the study of adsorption in HSE06+D4 (starting from r2SCAN+rVV10's structures) run on BaAg2SnS4 [I222], (100) surface finished: energy of adsorption of sulfur from D4-corrected HSE06 = 0.50 eV
the study of adsorption in HSE06+D4 (starting from r2SCAN's structures) run on Ge2Si (001) [Imma] finished: energy of adsorption of sulfur from D4-corrected HSE06 = -0.83 eV
the study of adsorption in HSE06+D4 (starting from r2SCAN's structures) run on L12 Cu3Al (111) finished: energy of adsorption of sulfur from D4-corrected HSE06 = -1.57 eV
the study of adsorption in HSE06+D4 (starting from r2SCAN's structures) run on Lu2Se3 [R-3c], (0001) surface finished: energy of adsorption of sulfur from D4-corrected HSE06 = 1.07 eV
the study of adsorption in HSE06+D4 (starting from r2SCAN+rVV10's structures) run on thiospinel CuIr2S4 (100) [Fd-3m] (remark: on one of two sides that nearly tie) finished: energy of adsorption of sulfur from D4-corrected HSE06 = -0.20 eV, E_ads(H) − E_ads(S) (HSE06+D4) = -0.93 eV